First-principles data

PBEsol gives AlGaBSb3 in Imm2, no. 44 a volume per atom of 25 Å^3/atom.
SevenNet-l3i5 (machine-learned potential) predicts that Mg4Zr4Pd7Pt in Cm has a G_VRH of 26.34 GPa, a polycrystalline Young's modulus (Hill) of 73.33 GPa, a highest zone-center phonon frequency of the computed cell of 297.4 1/cm, a formation energy referenced to the P63/mmc phases of MgZrPd2 and MgZrPt2 of -5.714 meV per atom, a νH of 0.392 and a speed of sound (longitudinal, polycrystalline) of 4.319 km s⁻¹.
PBE0 gives Tl2PdCl6 in Fm-3m, no. 225 a calculated largest energy gap near the Fermi level of 2.960 eV and a calculated energy gap between occupied and unoccupied states of 2.960 eV.
r2SCAN+rVV10 gives Hf substituting for Y (site 1 of 3) in Y6NiI10 in P-1 (1 in 12) (remark: doubtful: it includes the strain energy of another functional's geometry) a substitution energy of 2.2 eV.
r2SCAN gives the Vac_N (q = 0) defect (next to 3 Ta and 3 W) in WTa2CN2 in P3m1, no. 156 (24 atoms/cell) an average outward breathing displacement of the defect's nearest neighbours of 0.003 Å and a maximum host-atom displacement of 0.028 Å.
r2SCAN gives a neutral H interstitial in TiGeO4 in Cmmm (24-atom cell) a maximum host-atom displacement of 0.205 Å.
PET-OMat-S (machine-learned potential) gives the Bi_Si defect in gittinsite (ZrCaSi2O7) (1 out of 6) a substitution energy of 7.2 eV.
r2SCAN predicts that the (001) surface of monoclinic NiCo2Se4 in C2/m (10.5 Å film) has a DOS within ~0.2 eV of EF of 0.886 states/eV per atom.
optB86b-vdW predicts that the W_Sn defect in A15 SnMo3 in Pm-3n, no. 223 (1 out of 8) (remark: doubtful: it includes the strain energy of another functional's geometry) has a substitution energy of 0.5 eV.
PBEsol gives AgAuZr4 in P4/mmm, no. 123 a lowest ω_opt(Γ) (< 0 if imaginary) of 66.56 1/cm.
r2SCAN predicts that the ZnHg3CdTe5 (11-20) surface in R3m, no. 160 (film 6.8 angstroms in thickness) has a surface energy per unit area of 0.2 J/m^2.
r2SCAN predicts that Ca6SnSiO2 in P4/mmm has a density of 3.212 g/cm3, a mean nearest-neighbor separation of 2.578 Å, an average distance between Sn and its 12 nearest neighbours of 3.389 Å and an average distance between Si and its 12 nearest neighbours of 3.354 Å.
rVV10 predicts that the Sb_Hg defect in HgCN2 in P2_1/c, no. 14 (1 out of 8) (remark: doubtful: a label or description may not fit the structure that was computed) has an average distance from the dopant site to its 2 nearest neighbors of 2.243 Å.
PBEsol gives Cu substituting for Ni in ScNi6Si6 in P-31m (1 in 18) a DOS within ~0.4 eV of EF of 0.495 states/eV per atom.
HSE06 predicts that the PbYb (101) surface in P4/mmm, no. 123 (film 11.0 angstroms in thickness) has a WF of 3.7 eV.
SevenNet-0 (machine-learned potential) predicts that the Vac_Ta (q = 0) defect (site 2 of 2) in Ta3Sr2NaO9 in P-3m1, no. 164 (30-atom simulation cell, with respect to the elemental phases) has a formation energy of 4.1 eV.